Simulation summary

| formula | case | functional | remark | result |
|---|---|---|---|---|
| clean (110) facet of W | reaction Hf(MeCp)2Me2 → C14H19Hf* + H* (by C-H scission; Hf(MeCp)2Me2 = dimethylbis(methylcyclopentadienyl)hafnium) at a full inhibitor layer of aniline (bound by aniline → C6H6N* + ½ H2; 2.0 per nm²), 1.48 nm² cell, gas at 10 Pa | transition-state theory on r2SCAN+rVV10 | not checked against measurements; an unconfirmed saddle; with estimated vibrations | activation energy of the reaction from the adsorbed state, from the local Arrhenius slope at 250 °C 0.52 eV; log10 of the pre-exponential factor for the reaction from the adsorbed state in s⁻¹ at 250 °C 11.3; decadic logarithm of the rate coefficient in s⁻¹ for reaction out of the adsorbed state at 250 °C 6.3; log10 of the backward rate constant (s⁻¹) at 250 °C 1.3; log10 of the reactive sticking coefficient at 250 °C -2.3 |
| an extra Zn atom in amorphous InGaZnO4 | charge +2, mean over cells | DD-PBE0 on r2SCAN geometries | not checked against measurements; a learned potential made the glass; a lower path may be missing | overall barrier to travel 10 Å from the most stable position 2.01 eV |
| uncovered (111) face of platinum | C atom (in C9H9O3Ru; bonded to 3 H and C) of the adsorbed product of the step Ru(dmbd)(CO)3 → C9H9O3Ru* + H* (Ru(dmbd)(CO)3 dissociates at a C-H bond of one of the diene's methyls; dmbd = 2,3-dimethylbutadiene), coverage 0.94 per nm² | r2SCAN+rVV10 | the program warned about the relaxation's electronic state; the product may have lower forms | C-H bond length (min) 1.09 Å; longest C–H bond length 1.10 Å; length of the C–C bond 1.49 Å; vertical position with respect to the top non-H surface atom prior to adsorption 3.1 Å |
| a-Ga2O3 | Ga atom (bonded to 5 O at 1.86 to 2.10 Å), defect-free, quenched sample 4 | LAK on r2SCAN geometries | such values missed their lab check; a learned potential made the glass | nuclear quadrupole coupling constant C_Q of ⁷¹Ga -20.9 MHz |
| gaseous CH2⁺ | doublet, cation of: methylene | ωB97X-D3(BJ) | - | harmonic wave number ν̃ of vibration 1 of 3 in order of increasing energy 942 cm-1; harmonic wave number ν̃ of vibration 2 of 3 in order of increasing energy 3000 cm-1; harmonic wave number ν̃ of vibration 3 of 3 in order of increasing energy 3246 cm-1 |
| RuF(ads) → Ru(ads) + F(ads) on O-covered Ru(0001) (11.8 O atoms/nm²) | 1.02 nm² cell | harmonic transition-state theory on rev-vdW-DF2 | this method missed its lab check on clean surfaces' barriers | 200 °C forward rate constant, log10(k/s⁻¹) 1.2; 300 °C forward rate constant, log10(k/s⁻¹) 3.3; 400 °C forward rate constant, log10(k/s⁻¹) 4.7 |
| monoclinic HfO2 | carbon substitutional on oxygen, on the O site with 3 Hf neighbours at a mean 2.08 Å, net spin 1 μB at charge +1 and 0 μB at charge 0, in a metastable form at charge 0 | HISS | it has rearranged away from the named sites; one charge is never the lowest (negative U); the carrier changes its orbital on the way; the host also self-traps holes; from an extrapolated curve; such barriers missed their lab check, and real ones can be far lower | classical barrier for hole capture at charge state 0 (configuration-coordinate diagram) 1.87 eV |
| single Al atom on defective monolayer h-BN (free-standing, 4-atom vacancy: one N and its three first neighbours) | where it lands | r2SCAN+rVV10 | this method missed its lab check | distance from the sheet's mid-plane 0.02 Å |
| gaseous SbCl2 | name: antimony dichloride | ωB97M-V//ωB97X-D3(BJ) | - | ΔE for cation relaxation from the neutral equilibrium structure -0.11 eV |
| clean (111) facet of Cu | reaction [C4H10O3P]* + Ru(dmbd)(CO)3 → [C4H10O3P]Ru(dmbd)(CO)2* + CO (Ru(dmbd)(CO)3 = tricarbonyl(2,3-dimethylbutadiene)ruthenium) at a full inhibitor layer of butylphosphonic acid (bound by BuPO3H2 → PC4H10O3* + ½ H2; 5.4 per nm²), 1.48 nm² cell, gas at 10 Pa | transition-state theory on rev-vdW-DF2//r2SCAN+rVV10 | not checked against measurements; from a constrained structure, not a true saddle; with estimated vibrations | decadic logarithm of the rate coefficient in s⁻¹ for reaction out of the adsorbed state at 250 °C -45.4 |
| am-Al2O3 with a surface OH concentration of 7.2 per nm² | N atom (in C6H19AlN3; bonded to 2 C and Al, and to Al of the surface) of reacted Al(NMe2)3 (turned into C6H19AlN3 (with H from the slab, on Al and O)), coverage 0.90 per nm² | PBEsol ΔSCF on r2SCAN+rVV10 geometries | its lab check passed, but had no case like this; one small patch, and a learned potential made the glass; the surface is metastable, as it has a lower form; other products may be lower | N 1s binding energy (referenced to the vacuum level of the adsorbate-free surface, calibrated to one measured line) 404.23 eV |
| isolated slab with 8 metal-atom layers built from bulk ferroelectric Pca21 Hf0.5Zr0.5O2 in the (110) orientation | polar axis c, Hf and Zr in alternate planes, with 3 H2O taken up on each face per 37 Å² cell | r2SCAN on r2SCAN+rVV10 geometries | not checked against measurements | relative energy ΔE taking the bulk m-phase (P21/c) and isolated H2O at 0 K as zero -50.6 meV per cation; E_rel of the parent crystal (reference: bulk monoclinic P21/c) 55.3 meV per cation |
| Mg substituting for Mo at the (112)[1-10] symmetric tilt grain boundary in C11b MoSi2 | one solute atom per 0.82 nm² | DFT (r2SCAN) | not checked against measurements | minimum segregation energy over all sites, relative to a substitutional site in bulk MoSi2 (negative if bound) -1.42 eV |
| gaseous Sb(CF3)Cl2 | name: dichloro(trifluoromethyl)antimony | ωB97M-V//ωB97X-D3(BJ) | not checked against measurements | vertical IE 10.43 eV; adiabatic ionisation potential (AIP) 9.91 eV; vertical electron affinity (VEA) 0.58 eV; EA (adiabatic) 2.00 eV; VDE of the anion 3.76 eV |
| aqueous oxidation of the Si-H bond of Si(SiH3)(NH2)(OH)-H (a cluster model of silicon with nitrogen) by H2O2 | 3 further explicit waters, etchant at 1 mol/L, multistep oxidation | ωB97M-V/SMD//B3LYP-D4 | this method missed its lab check; the change with temperature is unreliable; probably overstates the barrier, as another protonated group would leave first; probably too high, as this functional overestimates saddles with a long O-O bond | Gibbs energy of activation at 80 °C taken as the largest increase from the reactants or any preceding minimum 90.6 kJ mol⁻¹; log10 of the reaction rate per bond in 1/s from the Eyring equation at 80 °C with 1 M etchant -0.5 |
| HCN adspecies on the Si-terminated (011) surface of IrSi (cell axes b < a < c) | - | optB88-vdW//rev-vdW-DF2 | the same calculation in rev-vdW-DF2 missed its lab check | adsorption energy (negative values indicate binding) -1.15 eV; ΔEf (vs. CH4(g), NH3(g), H2(g)) 1.94 eV |
| an O vacancy in amorphous In-Ga-Zn oxide (In:Ga:Zn = 10:1:1) | 177-atom sample no. 7 | r2SCAN + transition-state theory | a learned potential made the glass; not checked against measurements; the highest saddle's energy is only estimated; corrected for the glass's own relaxation | lg(D / cm² s⁻¹) at 300 °C, Fermi level at EC, with trapping at charge 0 -12.4; lg(D / cm² s⁻¹) at 400 °C, Fermi level at EC, with trapping at charge 0 -10.9 |
| an extra Al atom in amorphous LaAlO3 | charge +1, Fermi level at mid-gap, mean over cells' lowest sites | HSE06 on r2SCAN geometries | not checked against measurements; a learned potential made the glass | E_sol vs. isolated Al atom -3.82 eV |
| amorphous In-Ga-Zn oxide (In:Ga:Zn = 1:2:1) | Zn atom (neighbours O at 1.94, 2.01, 2.05 and 2.19 Å; H at 1.78 Å; nearest metal Ga at 2.90 Å; 1.78 Å from the defect) at interstitial H (charge 0; as H on metal; nearest metals Zn at 1.8 Å, Ga at 2.2 Å, In at 3.2 Å, In at 3.3 Å and Ga at 3.3 Å) | DFT (r2SCAN) | a learned potential made the glass; the structure isn't a minimum in HSE06; the isotropic part lacks core polarization; this form is never the stable one in HSE06 | A_iso(⁶⁷Zn) -51.1 MHz; ⁶⁷Zn hyperfine tensor eigenvalue closest to zero -36.8 MHz; intermediate-magnitude principal component of the zinc-67 hyperfine interaction -52.3 MHz; ⁶⁷Zn hyperfine principal value (largest in magnitude) -64.3 MHz |
| lanthanum-doped HfO2 in the polar Pca2_1 phase, La on 6.25% of cation sites with compensating V_O on 1.56% of O sites | (001) film at +1% biaxial strain, one quasi-random Hf30La2O63 cell | DFT (r2SCAN) | not checked against measurements | lattice parameter a 5.334 Å; cell length b 5.107 Å; lattice parameter c 5.077 Å |
| Hf(NEtMe)4 adsorbed on bare C54-TiSi2(001) | coverage 0.64 per nm², intact | r2SCAN+rVV10 | the thin slab distorts; the surface is metastable, as it has a lower form | closest bonding distance of adsorbate Hf to surface Si 2.88 Å; closest bonding distance of adsorbate N to surface Ti 2.12 Å; largest Δd(Hf-N) on adsorption 0.312 Å; largest Δd(C-N) on adsorption 0.040 Å; largest Δd(C-H) on adsorption 0.011 Å |
| hexagonal GaN | bromine substitutional on nitrogen, charge +2, no free-carrier scattering, 1e20 defects/cm³, averaged over directions | PBEsol (partly with r2SCAN force constants) + T-matrix and Boltzmann transport | the same calculation in r2SCAN missed its lab check on dopants that give free carriers; the defect's scattering is probably a little low | lattice thermal conductivity reduction at 300 K 59 %; increase in thermal resistivity at 300 K 6.3 m K/kW |
| second transition state in the aqueous oxidation of the Si-H bond of SiF3-H by HO2⁻ | 3 further explicit waters, etchant at 1 mol/L, multistep oxidation; at this point: H-O forms, Si-H breaks and O-O breaks | B3LYP-D4/C-PCM | - | Si-H bond distance (bond to the leaving group) 1.600 Å; magnitude of the unstable-mode frequency 734 cm-1 |
| gaseous ZnClI | name: chloroiodozinc | ωB97M-V without VV10//ωB97X-D3(BJ) | - | permanent electric dipole moment 0.83 D |